Computed values

Crystal & Functional & Remark & Result & experimental value \\
\hline
Al(100) [Fm-3m] on top of ZnSnSb2(100) [I-42d] & r²SCAN+rVV10 with HSE06 band edges & this method failed a lab check: a barrier's change between two metals on one substrate & barrier height Φ_Bn 0.299 eV; barrier height Φ_Bp 0.0636 eV & - \\
1L WS2 on a ZrSiS electrode & r²SCAN+rVV10 with HSE06 band edges & this method failed a lab check: a barrier's change between two contacts, against spectra & barrier height Φ_Bn 1.07 eV; barrier height Φ_Bp 1.00 eV & - \\
Cr(110) on La-ended La2SiO5(010) (X1 oxyorthosilicate structure) & r²SCAN+rVV10 with HSE06 band edges & - & barrier height Φ_Bn 2.05 eV & - \\
interface between Ru(0001) and rock salt-structured MgO(001) & r²SCAN+rVV10 with HSE06 band edges & - & barrier height Φ_Bn 3.75 eV & - \\
Pnma Ni2Si(001) on P42/mnm MgF2(100) & r²SCAN+rVV10 with HSE06 band edges & this method failed a lab check: a barrier's change between two metals on one substrate & barrier height Φ_Bn 2.87 eV; barrier height Φ_Bp 6.77 eV & - \\
Ti3SiC2/CdZnTe2(001) interface & r²SCAN with HSE06 band edges & this method failed a lab check: a barrier's change between two contacts on one III–V crystal; this method failed a lab check: a barrier's change between two nitrides or other such compounds on Si or Ge & barrier height Φ_Bn 0.467 eV; barrier height Φ_Bp 1.01 eV & - \\
interface between Bi(0001) and wolframite-structured MgWO4(010) & r²SCAN+rVV10 with HSE06 band edges & - & barrier height Φ_Bn 1.25 eV & - \\
TiN(100) [Fm-3m] on top of SrAu2O4(101) [I4_1/a] & r²SCAN+rVV10 with HSE06 band edges & this method failed a lab check: a barrier's change between two metals on one substrate & barrier height Φ_Bn 1.39 eV; barrier height Φ_Bp 1.74 eV & - \\
Fm-3m Ac(100) on P-4m2 Ga2AsP(001) [zincblende (100)], fit 3 & r²SCAN+rVV10 with HSE06 band edges & this method failed a lab check: a barrier's change between two metals on one substrate & barrier height Φ_Bn 1.15 eV; barrier height Φ_Bp 0.605 eV & - \\
LuPd(100) [Pm-3m] on top of BN(110) [F-43m] & r²SCAN+rVV10 with HSE06 band edges & this method failed a lab check: a barrier's change between two metals on one substrate & barrier height Φ_Bn 2.70 eV; barrier height Φ_Bp 3.09 eV & - \\
I41/amd YSi2(001) on P4/nmm LaCuOSe(101), fit 3 & r²SCAN+rVV10 with HSE06 band edges & this method failed a lab check: a barrier's change between two metals on one substrate & barrier height Φ_Bn 1.63 eV; barrier height Φ_Bp 0.995 eV & - \\
1L GaTe on a Tl(0001) electrode & r²SCAN+rVV10 with HSE06 band edges & this method failed a lab check: a barrier's change between two contacts, against spectra & barrier height Φ_Bn 0.358 eV; barrier height Φ_Bp 1.76 eV & - \\
Fm-3m Ag(111) on Pmc21 ScAlN2(100) [wurtzite (11-20)] & r²SCAN+rVV10 with HSE06 band edges & this method failed a lab check: a barrier's change between two metals on one substrate & barrier height Φ_Bn 2.80 eV; barrier height Φ_Bp 1.41 eV & - \\
I4/mmm In(101) on C2/m SrBi2O4(100) & r²SCAN+rVV10 with HSE06 band edges & this method failed a lab check: a barrier's change between two metals on one substrate & barrier height Φ_Bn 1.11 eV; barrier height Φ_Bp 2.43 eV & - \\
TiGe2(010) [Fddd] on top of MoS2(0001) [P6_3/mmc] & r²SCAN+rVV10 with HSE06 band edges & this method failed a lab check: a barrier's change between two metals on one substrate & barrier height Φ_Bn 0.420 eV; barrier height Φ_Bp 1.03 eV & - \\
Pnma Ni3B(010) on Cmcm SnSe(010) & r²SCAN+rVV10 with HSE06 band edges & this method failed a lab check: a barrier's change between two metals on one substrate & barrier height Φ_Bn -0.0711 eV; barrier height Φ_Bp 0.561 eV & - \\
NiSi/Si(111) interface & r²SCAN with HSE06 band edges & this method failed a lab check: a barrier's change on adding atoms & barrier height Φ_Bn 0.597 eV; barrier height Φ_Bp 0.522 eV & NiSi on Si: Schottky barrier for electrons 0.69 eV (reacted at 430 C), Schottky barrier for holes 0.4 eV (optical barrier height, p-type Si, photoresponse) \\
1L α-In2Se3 (tetrahedral In down) on a ZrTe2 electrode & r²SCAN+rVV10 with HSE06 band edges & this method failed a lab check: a barrier's change between two contacts, against spectra & barrier height Φ_Bn 1.04 eV; barrier height Φ_Bp 0.499 eV & - \\
Ti2GaN(0001) [P6_3/mmc] on top of GdScO3(100) [Pnma] & r²SCAN+rVV10 with HSE06 band edges & this method failed a lab check: a barrier's change between two metals on one substrate; 4f levels left out & barrier height Φ_Bn 1.39 eV; barrier height Φ_Bp 4.89 eV & - \\
Au/BAs(001) interface & r²SCAN with HSE06 band edges & this method failed a lab check: a barrier's change between two contacts on one III–V crystal; this method failed a lab check: a barrier's change between two nitrides or other such compounds on Si or Ge & barrier height Φ_Bn 1.21 eV; barrier height Φ_Bp 0.549 eV & - \\
interface between Ga(010) and fluorite-structured SrF2(110) & r²SCAN+rVV10 with HSE06 band edges & - & barrier height Φ_Bn 3.72 eV & - \\
Fm-3m PrH2(110) on Pnma Sb2Se3(101) & r²SCAN+rVV10 with HSE06 band edges & this method failed a lab check: a barrier's change between two metals on one substrate; 4f levels left out & barrier height Φ_Bn 0.112 eV; barrier height Φ_Bp 1.23 eV & - \\
Im-3m V(110) on I4/mmm Ba2SnO4(001), fit 2 & r²SCAN+rVV10 with HSE06 band edges & this method failed a lab check: a barrier's change between two metals on one substrate & barrier height Φ_Bn 0.358 eV; barrier height Φ_Bp 4.06 eV & - \\
Mg(0001) [P6_3/mmc] on top of Si3N4(11-20) [P6_3/m], fit 3 & r²SCAN+rVV10 with HSE06 band edges & this method failed a lab check: a barrier's change between two metals on one substrate & barrier height Φ_Bn 3.55 eV; barrier height Φ_Bp 2.24 eV & - \\